DFT results

tetragonal Cs₂LaTa₂O₈ (P4/mmm, #123) by GGA-PBE → formation energy from the elements -2.6 eV atom⁻¹
SiGe (P63/mmc) by GGA-PBE → polycrystalline transverse sound velocity 2.419 km s⁻¹, ΘD (elastic) 306.4 K
white tin (Sn), +1% (001) biaxial strain by GGA-PBE → D(E) averaged from about 0.2 eV below to about 0.2 eV above EF 0.475 states/eV per atom, average Fermi velocity 12.81 10⁵ m/s
rhombohedral BaAl₂ZrO₆ (R32, #155) by HSE → computed band gap 4.6 eV